crystal & symmetry & case & theory & result \\
\hline
sodium iron nitride Na3FeN2 & No. 136 & - & r²SCAN & magnetic moment 0.0 μ_B/atom \\
thallium neodymium sulfide TlNdS2 & No. 166 & (0001) facet & r²SCAN & γ_surf 0.2 J m⁻² \\